Calculated properties

compound, symmetry, system, functional, remark, ΔE_sub [eV]
HfCu4Al, F-43m, "Au incorporated on the Cu sublattice, 1/16 substitution", hybrid DFT (HSE06), -, -0.15
CaRuFeP2, I-4m2, "Se incorporated on the P sublattice, 1/10 substitution", DFT (r2SCAN), -, 1.19
Au3In3Sb, R-3, "Cd substituting for In, 1 in 12", SevenNet-0 (machine-learned potential), -, -0.05
HfTiTe4, P2/m, "Ta substituting for Hf, 1 in 4", SG4, doubtful: it includes the strain energy of another functional's geometry, 1.39
Zr2Nb3Fe, R-3m, "Mo incorporated on the Fe sublattice, 1/4 substitution", mBEEF, doubtful: it includes the strain energy of another functional's geometry, -0.17
cinnabar-type HgSe, P3221, "Nb substituting for Hg, 1 in 12", rev-vdW-DF2, -, 0.28
LaAuS2, Pc, "Te substituting for S (next to 2 Au), 1 in 16", optB88-vdW, doubtful: it includes the strain energy of another functional's geometry, 1.11
Cd2HgSe3, R3, "Mg incorporated on the Cd sublattice (site 2 of 2), 1/8 substitution", PET-OMat-S (machine-learned potential), -, -1.21
Mg5YPt, Cmcm, "Ca incorporated on the Mg sublattice (10-fold site), 1/30 substitution", hybrid DFT (HSE06), -, 0.15
WNi9Sn2, P4/mmm, "Zn incorporated on the Sn sublattice, 1/8 substitution", DFT (PBEsol), -, -0.22
Sc5As2Se2, Cmce, "Lu incorporated on the Sc sublattice (next to 4 As and 2 Se), 1/20 substitution", DFT (r2SCAN), -, 0.42
YHfIr2, P4/mmm, "Ti incorporated on the Hf sublattice, 1/8 substitution", DFT (r2SCAN), -, 0.45
ZrTaC2, P3m1, "Sc incorporated on the Ta sublattice (site 2 of 3), 1/9 substitution", SG4, doubtful: it includes the strain energy of another functional's geometry, -0.22
Hf4SiC2, P21/m, "B incorporated on the C sublattice, 1/8 substitution", PET-OMat-S (machine-learned potential), -, 0.95
BaCu4P2, C2/m, "Se incorporated on the P sublattice, 1/10 substitution", DFT (r2SCAN), -, -0.36
layered perovskite Sr2RuO4, -, "P incorporated on the O sublattice (next to 1 Ru), 1/20 substitution", r2SCAN+rVV10, -, 5.58